Calculated properties

Calculations on a neutral Se vacancy defect (VSe) (site 3 of 3) in a sheet of Hf3TiS5Se3 (36-site supercell) with r2SCAN (remark: doubtful) yield an ionization energy of 5.31 eV.

With HSEsol, we obtain for an ultrathin sheet of YSI an ionization energy of 7.34 eV.

Calculations on the (001) surface of LaPbO2Cl in P21/m (d_slab = 15.8 Å) with mTASK yield an ionization energy of 5.18 eV.

With PBEsol, we obtain for a (010)-cut slab of ordered Mg0.2Cd0.8Se (~9 Å slab cut parallel to {110} of the cubic parent structure, with Te occupying the outermost Se sites) an ionization energy of 5.32 eV.

With PBEsol, we obtain for the (100) surface of Pb4CdS5 in I4/m (9.2 Å film) an ionization energy of 4.49 eV.

Calculations on the (100) surface of ordered Rb0.5Li0.5Cl in Cmcm (d_slab = 8.2 Å) with r2SCAN yield an ionization energy of 6.67 eV.

Calculations on the (100) surface of Tl2ZnF4 in I4/mmm (d_slab = 6.2 Å) with HISS yield an ionization energy of 7.07 eV.

Calculations on the (010) surface of Cd4HgS3Se2 in Imm2 (d_slab = 10.5 Å) with TM yield an ionization energy of 5.78 eV.

Calculations on the (100) surface of LuAgTe2 in P-421m (d_slab = 13.7 Å) with r2SCAN yield an ionization energy of 5.64 eV.

With PBEsol, we obtain for the (110) surface of KO in Cmce (7.2 Å film) an ionization energy of 2.36 eV.

Calculations on the (11-20) surface of RbCrSe2 in R3m (d_slab = 7.6 Å) with BLYP yield an ionization energy of 2.72 eV.

With HSE06, we obtain for the (001) surface of RbNaCdO2 in C2/c (d_slab = 7.2 Å) an ionization energy of 4.37 eV.

With r2SCAN+D3(BJ), we obtain for an ultrathin sheet of HfPt2S3Se3 in Cm (2 monolayers) (remark: doubtful) an ionization energy of 5.79 eV.

With LDA, we obtain for the (10-11) surface of Li4BaBi2 in R-3m (d_slab = 12.4 Å) an ionization energy of 3.33 eV.

Calculations on the (100) surface of Cd4ZnS5 in Imm2 (8.1 Å film) with r2SCAN yield an ionization energy of 6.27 eV.

Calculations on the (100) surface of Zn2SiF8 in C2/m (d_slab = 8.7 Å) with HSE06 yield an ionization energy of 9.86 eV.

Calculations on the (010) surface of CuBiO2 in C2/m (5.4 Å film) with r2SCAN+D3(BJ) yield an ionization energy of 4.45 eV.

Calculations on the (11-20) surface of BaLaNO in R3m (d_slab = 5.7 Å) with TM yield an ionization energy of 2.21 eV.

With HISS, we obtain for the (010) surface of FeAsSe in P21/c (d_slab = 14.5 Å) an ionization energy of 4.97 eV.

With BEEF-vdW, we obtain for the (010) surface of ordered In0.5Al0.5Se in Cc (d_slab = 13.0 Å) an ionization energy of 5.15 eV.

With PBEsol, we obtain for Al substituting for B in a sheet of BSe (1 in 32) an ionization energy of 5.60 eV.

Calculations on the (11-20) surface of anti-CdCl2-type Cs2O in R-3m (12.4 Å film) with r2SCAN yield an ionization energy of 2.07 eV.

Calculations on the (010) surface of Cd4HgS4Se in Cm (d_slab = 4.2 Å) with r2SCAN+rVV10 yield an ionization energy of 6.04 eV.

With SG4, we obtain for the (010) surface of Rb2Au2SeTe in Amm2 (d_slab = 10.5 Å) (remark: doubtful: the cells may differ in a second way, such as a distortion that only some of them made, so their differences needn't come from the stated change) an ionization energy of 4.04 eV.